r2SCAN+U shifted to the HSE06 gap run on Cs₃Fe₂F₉ in P6₃/mmc finished: long-wavelength refractive index = 1.53, high-frequency dielectric constant ε∞ = 2.34, refractive index at a wavelength of 589 nm = 1.54, long-wavelength Δn = 0.014, birefringence Δn at 589 nm = 0.015, reciprocal dispersive power = 57
r2SCAN meta-GGA run on Ag3ZnSn in P21/m (remark: metallic, and in good metals electrons carry most of the heat) finished: K/G = 3.33, longitudinal sound velocity = 3.58 km/s, transverse speed of sound = 1.66 km/s, mean sound velocity vm = 1.87 km/s, Debye temperature θD = 209 K, minimum lattice thermal conductivity = 0.54 W m-1 K-1
r2SCAN meta-GGA run on Sc₂SiTe in R-3m finished: formation energy per atom = -1.07 eV atom⁻¹
r2SCAN meta-GGA run on ZnGeAsP in R3m finished: bulk modulus B0 = 70 GPa